Computed values

HSE06 on r2SCAN geometries run on amorphous InGaZnO4 with a low mass density of 5.53 g cm⁻³, In atom (bonded to 6 O; to 5 O without the defect; 3.97 Å from the defect) at an O vacancy (charge 0; the missing O was bonded to 2 In and 2 Zn; nearest metals In at 1.6 Å, In at 1.9 Å, Zn at 2.4 Å, Zn at 3.1 Å and Ga at 3.6 Å) (remark: such values missed their lab check, which had only other elements; a learned potential made the glass) finished: ¹¹⁵In quadrupolar coupling constant C_Q = 300 MHz